Simulation summary

formula	space group	case	theory	remark	result	experiment
ZrTi3NbN5	I4mm, #107	+2.4% biaxial strain in (001), no Poisson relaxation	GGA-PBEsol	-	density of states within about 0.2 eV of the Fermi level 0.424 states/eV per atom; energy relative to the unstrained cell 25.02 meV/atom; mean in-plane stress, positive in tension 15.62 GPa	-
BaFe2HfO6	R32	-	GGA-PBE	not the ground state	lattice constant a 5.516 Å; lattice constant c 13.53 Å; density 7.313 g/cm³; mean distance to the nearest neighbour 2.023 Å	-
Sr2ZrRuO6	P4/mmm, #123	-	GGA-PBEsol	not the ground state	formation energy -2.59 eV/atom	-
TiSi4C5	R3m, #160	at a pressure of 2 GPa	GFN1-xTB (tight binding)	-	calculated smallest direct gap 0.930 eV	-
GeSi3	Cm	-3% biaxial strain in the (001) plane	Tersoff (force field)	-	energy relative to the unstrained cell 25.08 meV/atom; mean in-plane stress, positive in tension -6.673 GPa	-
TaMoO4	P-421m, #113	-	GGA-PBEsol	-	density 8.346 g/cm³; mean distance to the nearest neighbour 1.986 Å; lattice constant a 4.899 Å; lattice constant c 5.653 Å; mean distance from the Mo site to its 6 nearest neighbours 2.011 Å	-
In2GaAlS6	P-6m2	-	GGA-PBEsol	-	mean electron effective mass 0.09 m_e	-
Si4CGe3	Amm2	+3% uniaxial strain along [100], other dimensions held	GGA-PBEsol	-	calculated band gap 0.00 eV	-
Sr2ZrTiO6	P4/mmm	-	rigid-ion Morse (force field)	-	volume 13.3 Å³/atom	-
CoTa2O6 (cobalt tantalate)	P42/mnm, #136	magnetic moments reversed on every other (001) plane	revTPSS	doubtful: it includes the strain energy of another functional's geometry	energy relative to the ferromagnetic start 1.62 meV per Co atom	-
WMn3Co4P4	Pm	-	SevenNet-0 (machine-learned potential)	-	volume 11.5 Å³/atom	-
ordered GaP0.5As0.5	P-4m2, #115	lattice parameters set to In2PAs values	GGA-PBE	without LO-TO splitting	highest zone-center phonon frequency 238 cm-1	-
WRe	Cmmm, #65	under biaxial strain of +2% in the (100) plane	GGA-PBE	-	calculated band gap 0.00 eV	-
V6AlSb	Pm-3	-	PET-OMAD-S (machine-learned potential)	-	formation energy -0.20 eV/atom	-
ordered GaTe0.25Se0.25S0.5	P3m1, #156	-	vdW-DF2	-	calculated band gap 0.23 eV	-
Cr2Nb3N5	P-6m2, #187	-	PET-OMat-S (machine-learned potential)	-	volume 10.1 Å³/atom	-
Ga4Al4N7As	Pm, #6	-	PBEsol+D3(BJ)	-	density of states within about 0.4 eV of the Fermi level 0.055 states/eV per atom	-
Ca2SrP2O8	R-3m, #166	uniaxially strained by +2.4% along [0001]	GGA-PBEsol	-	energy relative to the unstrained cell 3.573 meV/atom; uniaxial stress, positive in tension 4.054 GPa	-
MoSi2-type Hf2Cu	-	-	PET-MAD-S 1.6 (machine-learned potential)	without LO-TO splitting	highest zone-center phonon frequency 160 cm-1	-
Sr3AsBi	Pm-3m, #221	at a pressure of 3 GPa	GGA-PBEsol	-	volume 35.9 Å³/atom	-
WMoS4	P-6m2	+2% biaxial strain in the (0001) plane, other dimensions held	PBE+D3(BJ)	-	mean distance to the nearest neighbour 2.418 Å; shortest distance from W to its first shell of neighbours 2.421 Å; longest distance from W to its first shell of neighbours 2.421 Å	-
BaAu4Bi2	R-3m, #166	-	RPBE+D3	doubtful: it includes the strain energy of another functional's geometry	formation energy -0.20 eV/atom	-
cassiterite (stannic oxide)	-	-	GGA-PBE	doubtful	static dielectric constant 12.8	static permittivity 9 (ceramic)
TiSiC2	P3m1, #156	+1.5% biaxial strain in (0001), no Poisson relaxation	PBE+D2	doubtful	mean electron effective mass 0.31 m_e	-